{"compound": "tetragonal SrTiO3", "space_group": "I4/mcm", "system": "Al on Ti's site, net spin 2 μB at charge +1 and 1 μB at charge 0", "method": "HISS", "remark": "one charge is never the lowest (negative U); depends on the cell's size; may include a distortion of the host itself; from an extrapolated curve; such values missed their lab check", "relaxation energy (charge +1, from the geometry of charge 0) [eV]": 1.32, "Huang Rhys factor (charge +1, from the geometry of charge 0)": 31}
{"compound": "thermal HfSi ALD (HfF₄ → SiH₃N(CH₃)₂) on the Si-terminated (210) face of HfSi (axis convention b < c < a)", "system": "doses: 10 Pa for 2 s then 100 Pa for 10 s, with 5 s purges", "method": "a mean-field microkinetic model on r2SCAN+rVV10//rev-vdW-DF2 (worse than guessing on published processes)", "remark": "this model missed its lab check; saturation is unsure, as dense layers rebuild the surface; no growth of HfSi; that may be false, as this functional puts deposition too far uphill", "net Hf growth per cycle (100 °C) [atoms/nm²]": 0.00, "net Si growth per cycle (100 °C) [atoms/nm²]": 0.00, "net Hf growth per cycle (200 °C) [atoms/nm²]": 0.00, "net Si growth per cycle (200 °C) [atoms/nm²]": 0.00, "net Hf growth per cycle (300 °C) [atoms/nm²]": 0.00, "net Si growth per cycle (300 °C) [atoms/nm²]": 0.00}